Computed values

CsAuS (Cmcm), (100) surface, 10.4 Å film
functional: DFT-PBEsol
electron affinity: 2.30 eV

Mg3Zn3S5Se (Cm), (010) facet, thickness t = 5.9 Å
functional: DFT-HSE06
electron affinity: 2.92 eV

SrUO4 (R-3m), (11-20) surface, 3.9 Å film
functional: DFT-HSE06
electron affinity: 1.77 eV

KAuTe2 (P4/mbm), (100) facet, thickness t = 12.1 Å
functional: DFT-HSE06
electron affinity: 4.14 eV

Ag4TeO5 (I4/m), (001) facet, thickness t = 7.8 Å
functional: DFT-PBEsol
electron affinity: 5.46 eV

ordered InP0.4As0.6 (I-4m2), (100) facet, thickness t = 4.2 Å
functional: DFT-PBEsol
electron affinity: 3.62 eV

Pb2SnS3, slab cut parallel to the (100) plane, roughly 8 Å in thickness, corresponding to a {110} face of the cubic parent
functional: r2SCAN+rVV10
electron affinity: 3.31 eV

Al4AsSb3 (P3m1), (11-20) surface, 6.4 Å film
functional: DFT (LDA)
electron affinity: 4.51 eV

Ag2PdO2 (C2/m), (110) facet, thickness t = 11.3 Å
functional: DFT-PBEsol
electron affinity: 5.58 eV

Cs2Zn2STe2 (C2/m), (110) facet, thickness t = 8.2 Å
functional: HSEsol
electron affinity: 1.39 eV

AcOH (R-3m), (10-10) facet, thickness t = 6.0 Å
functional: BEEF-vdW
electron affinity: 2.58 eV

HgTl2SnI4 (C2/m), (010) facet, thickness t = 7.0 Å
functional: HSE12s
electron affinity: 3.57 eV

PtSiS, slab cut parallel to the (100) plane, approximately 9 Å thick, with Se on the outermost S sites
functional: DFT-r2SCAN
electron affinity: 4.76 eV

MgCN2 (I-42d), (110) facet, thickness t = 12.6 Å
functional: DFT-PBEsol
remark: doubtful: the cells may differ in a second way, such as a distortion that only some of them made, so their differences needn't come from the stated change
electron affinity: 2.28 eV

Cu2HgGeS2Se2 (Fmm2), (110) facet, thickness t = 5.6 Å
functional: DFT-HSE06
electron affinity: 4.44 eV

ordered In0.25Al0.75As0.75Sb0.25 (Cm), (010) facet, thickness t = 4.2 Å
functional: DFT (LDA)
electron affinity: 3.80 eV